Simulation summary

Q: What does r²SCAN+rVV10 give for the reaction [I]* + Ru(EtCp)2 → EtCp* + [I]Ru(EtCp)* (Ru(EtCp)2 = bis(ethylcyclopentadienyl)ruthenium) at a full inhibitor layer of iodoethane (bound by EtI → C2H5* + I*; 1.7 per nm²), less one molecule per cell, on bare TiN(100) (1.78 nm² cell)?
A: The Ru–I distance of the forming or breaking bond in the activated complex is 3.47 angstrom, the C–Ti distance of the forming or breaking bond in the activated complex is 2.55 angstrom, the reacting ruthenium–carbon distance at the transition state, shortest of 5 is 2.25 angstrom and the largest of 5 reacting Ru–C interatomic distances at the saddle point is 2.96 angstrom.